Computed values

| crystal | case | theory | remark | hop-rate prefactor along [001] (Vineyard, harmonic approximation) [THz] | magnitude of the imaginary frequency at the saddle point, along [001] [THz] |
|---|---|---|---|---|---|
| Ir adatom on the (210) surface of fcc Ir | non-reconstructed surface | r2SCAN meta-GGA | not checked against measurements; this ideal face wouldn't be stable in equilibrium | 19 | 1.0 |